{"compound": "Fe5AlSi4", "space_group": "Immm, #71", "method": "DFT-r2SCAN", "atomic volume [Å³/atom]": 10.3}
{"compound": "CuZnS2", "space_group": "P-4m2, #115", "method": "DFT-r2SCAN", "atomic volume [Å³/atom]": 18.4}
{"compound": "rock-salt ScP", "space_group": "Fm-3m", "system": "(100) surface", "method": "DFT-PBE", "WF [eV]": 4.42}
{"compound": "BaAg2S2", "space_group": "P-3m1, #164", "method": "DFT-HSE06", "computed Eg (direct) [eV]": 1.96}
{"compound": "LaIrInGe2", "space_group": "P4/nmm", "method": "DFT-r2SCAN", "atomic volume [Å³/atom]": 21.5}
{"compound": "Li2PdF4", "space_group": "P21/c, #14", "method": "r2SCAN+rVV10", "electron effective mass [m0]": 2.32}
{"compound": "Sc2Pt2Hg", "space_group": "P4mm, #99", "method": "r2SCAN+rVV10", "formation enthalpy [eV atom⁻¹]": -1.00}
{"compound": "LiAlSnO4", "space_group": "Imma, #74", "system": "(010)-oriented surface", "method": "DFT-r2SCAN", "surface energy [J/m2]": 1.49}
{"compound": "BiTeI", "space_group": "P3m1", "method": "rev-vdW-DF2", "atomic volume [Å³/atom]": 38.3}
{"compound": "Zn-doped Al24Ga12N36", "method": "VASP (PBE+U)", "transition level referenced to the VBM [eV]": 0.8094, "decimal logarithm of the coefficient of hole capture [cm³/s]": -5.30, "peak temperature in deep level transient spectroscopy [K]": 338, "radiative Cn [10⁻¹³ cm³/s]": 0.912}
{"compound": "Li2Nb2Rh3", "space_group": "I4/mmm, #139", "system": "(001)-oriented surface", "method": "r2SCAN+rVV10", "surface energy [J/m2]": 0.52}
{"compound": "20 µm of 2H-SiC, doped to 2e15 cm⁻³", "method": "Band-to-band tunnelling model with HSE06 gap and PBE momentum matrix elements", "remark": "an upper limit", "tunneling current density at breakdown (log10) [A/cm²]": -20}
{"compound": "Cs2NaAlCl6:Mo³⁺", "method": "embedded-cluster CASCI(3,5) on r2SCAN orbitals", "energy of the ²E state [eV]": 1.257, "Stokes shift of the ⁴T_2 emission [eV]": 0.530, "luminescence energy [eV]": 1.257}
{"compound": "Cd3O2Cl2", "space_group": "P21/c, #14", "method": "r2SCAN+rVV10", "mass per unit volume [g/cc]": 5.38, "decomposition energy ΔEd (compound minus competing phases) [meV/atom]": 78, "cohesion energy [eV atom⁻¹]": 3.04}
{"compound": "four-coordinate vacancy next to Ge in ZrO2 (Δμ(O) = −3 eV)", "method": "Our DFT code (r2SCAN, Freysoldt)", "optical trap depth of the first electron [eV]": 3.38, "effective U [eV]": -0.983}
{"compound": "TiNb4Si3", "space_group": "I4/mcm, #140", "method": "DFT-r2SCAN", "magnetization M [μ_B/atom]": 0.00}
{"compound": "PbMn2O6", "space_group": "P-31m", "system": "neutral O vacancy, O-rich", "method": "r2SCAN+U", "formation energy [eV]": 2.73}
{"compound": "beta-SnWO4", "method": "DFT-r2SCAN", "computed Eg (direct) [eV]": 4.01, "expt.": "optical gap 2.91 eV (β, powder, microcubes)"}
{"compound": "delafossite LaCuO2", "space_group": "R-3m", "system": "(01-12) surface", "method": "r2SCAN+rVV10", "ionization potential (IP) [eV]": 4.15}
{"compound": "LaAgPb", "space_group": "P-62m, #189", "method": "DFT-r2SCAN", "atomic volume [Å³/atom]": 27.6}
{"compound": "BaP3", "space_group": "C2/m, #12", "method": "r2SCAN+rVV10", "atomic volume [Å³/atom]": 24.2}
{"compound": "BaTeI", "space_group": "C2/m, #12", "method": "rev-vdW-DF2", "computed band gap [eV]": 0.39}
{"compound": "2:1 mixed CH3/CN monolayer on +1% strained Ge(111)", "method": "DFT-PBEsol", "remark": "counted from the hydrogen-terminated face", "change in surface stress [N/m]": -0.0169}
{"compound": "AcPtSn", "space_group": "Pnma, #62", "method": "r2SCAN+rVV10", "atomic volume [Å³/atom]": 25.5}
{"compound": "CaAl2O4", "space_group": "P21/m, #11", "method": "DFT-r2SCAN", "magnetization M [μ_B/atom]": 0.00}
{"compound": "YZnAsO", "space_group": "P4/nmm, #129", "method": "r2SCAN+rVV10", "formation enthalpy [eV atom⁻¹]": -2.06}
{"compound": "LiHf(CN2)N", "space_group": "R-3m, #166", "method": "DFT-r2SCAN", "atomic volume [Å³/atom]": 11.6}
{"compound": "ScTi10As12", "space_group": "P31m, #157", "method": "DFT-r2SCAN", "formation enthalpy [eV atom⁻¹]": -1.03}
{"compound": "Zr2N2Se", "space_group": "P-3m1, #164", "method": "DFT-r2SCAN", "magnetization M [μ_B/atom]": 0.00}
{"compound": "beta-Li5AlO4", "method": "DFT-r2SCAN", "formation enthalpy [eV atom⁻¹]": -2.40}
{"compound": "Li8HgCd3Cl16", "space_group": "Pm, #6", "system": "(001)-oriented surface", "method": "HSE06, with the vacuum from r2SCAN+rVV10", "HSE06 ionisation potential (IP) [eV]": 8.95, "HSE06 electron affinity [eV]": 5.20}
{"compound": "Ni2AuSn4", "space_group": "R-3m, #166", "method": "a learned potential, on slabs that it relaxed and DFT didn't", "area-weighted surface energy of the Wulff shape (MLIP-relaxed slabs, no DFT relaxation) [J/m2]": 1.17, "fractional contribution of the dominant facet family to the Wulff surface area, using MLFF-relaxed rather than DFT-relaxed slabs [%]": 26, "equilibrium crystal shape (ECS) flatness (slabs relaxed by ML potential, not DFT)": 1, "elongation of the Wulff polyhedron based on surface slabs relaxed by a machine-learned force field instead of DFT": 1.06, "equilibrium morphology sphericity (slabs optimised by ML potential, not by DFT)": 0.97}